We ran r²SCAN on Ca2MgCo2 in Immm (remark: doubtful: it relaxed to a cell whose proportions differ from the given one's by over 8%) and found that its DOS within ~0.2 eV of E_F is 0.684 states/eV per atom, its spin polarisation near the Fermi level is -29.45 % and its maximum local spin moment is 1.788 μB.
We ran rMS-RPBEl on tetragonal W4La2SiGe3C2 in I4mm, #107 (ε_[110] = -1.6%, uniaxial) and found that its DOS within ~0.4 eV of E_F is 0.451 states/eV per atom.
When D019 InTi3 in P63/mmc, #194 is calculated with MS-PBEl, the atomic volume is 18 Å3/atom.
We ran DFT-LDA on tetragonal CoMoNb2 in P4/mmm, #123 and found that its DOS within ~0.2 eV of E_F is 0.982 states/eV per atom, its average Fermi velocity is 2.903 10⁵ m/s and its maximum local spin moment is 0.001 μB.